AM05 predicts that the lead zirconium titanium oxide Pb<sub>3</sub>Zr<sub>2</sub>TiO<sub>9</sub> (Cm) has a calculated widest gap near the Fermi level of 2.689 eV and a calculated gap between filled and empty levels of 2.689 eV.
DFT (LDA) predicts that the point defect Ge<sub>i</sub><sup>×</sup> in GeAl<sub>2</sub>O<sub>4</sub> (Ama2) (42 atoms per supercell) (remark: doubtful) has a calculated widest gap near the Fermi level of 1.420 eV.
r2SCAN0 gives ordered Cs<sub>0.5</sub>K<sub>0.5</sub>CdP (P-3m1) a calculated widest gap near the Fermi level of 1.833 eV and a calculated gap between filled and empty levels of 1.833 eV.
DD-r2SCANH predicts that a neutral oxygen monovacancy (V_O) in tetragonal Cs₂TaOCl₅ (I4mm, tetragonal) (36-site supercell) has a calculated widest gap near the Fermi level of 3.411 eV and a largest spin moment on one atom of 1.409 μB.
r2SCAN+D4 predicts that the calcium aluminum selenide CaAl<sub>2</sub>Se<sub>4</sub> (Cccm) has a calculated widest gap near the Fermi level of 3.511 eV and a calculated gap between filled and empty levels of 3.511 eV.
DD-r2SCANH gives the point defect Ag<sub>Cd</sub> (next to 1 S and 3 Te) in Cd<sub>3</sub>STe<sub>2</sub> (P3m1) (8.33% Ag doping) (remark: doubtful) a calculated widest gap near the Fermi level of 0.924 eV, a net spin moment of the cell of 0.000 μB and a largest spin moment on one atom of 0.000 μB.
hybrid DFT (HSE06) predicts that Al<sub>2</sub>ScB<sub>3</sub>N<sub>6</sub> (Cm) has a calculated widest gap near the Fermi level of 4.314 eV and a calculated gap between filled and empty levels of 4.314 eV.
HISS gives the point defect Te<sub>Se</sub> in potassium silver vanadium selenide K<sub>2</sub>AgVSe<sub>4</sub> (Fddd) (on 1 of 16 sublattice sites) a calculated widest gap near the Fermi level of 2.267 eV and a calculated gap between filled and empty levels of 2.267 eV.
hybrid DFT (HSE06) gives antiperovskite SnSr<sub>3</sub>O a calculated widest gap near the Fermi level of 0.218 eV and a calculated gap between filled and empty levels of 0.218 eV.
DFT (r2SCAN) predicts that the point defect In<sub>Sc</sub> in scandium manganese sulfide Sc<sub>2</sub>MnS<sub>4</sub> (I4<sub>1</sub>/amd) (on 1 of 8 sublattice sites) (remark: not the ground state) has a calculated widest gap near the Fermi level of 1.204 eV and a calculated gap between filled and empty levels of 1.204 eV.
hybrid DFT (HSE06) predicts that the point defect N<sub>O</sub> (site 2 of 2) in a sheet of MoO<sub>2</sub>Cl<sub>2</sub> (25% N doping) has a calculated widest gap near the Fermi level of 2.210 eV, a calculated gap between filled and empty levels of 0.221 eV, a net spin moment of the cell of 1 μB and a largest spin moment on one atom of 0.449 μB.
GW (G0W0@HSE06) predicts that CdGa4O7 (C2/c) has a calculated widest gap near the Fermi level of 4.489 eV and a calculated gap between filled and empty levels of 4.489 eV.